Computed values

The (100) face of antiperovskite InNd3N (Pm-3m) was studied in r²SCAN, where its γ$_{surf}$ equals 1.04 J/m2. Within r²SCAN+rVV10, Zr$_3$O$_3$N$_2$(100) (Cmcm) is found to have a γ$_{surf}$ of 1.37 J/m2. TbCdSn (P63/mmc) was studied in r²SCAN, with independent particles, where its extinction coefficient κ of the film at a wavelength of 365 nm equals 2.82 and its film refractive index at 365 nm equals 2.84. Cd$_5$Tl$_2$Se$_8$ (I$\bar{4}$m2) was studied in HSE, where its calculated smallest direct gap equals 1.08 eV.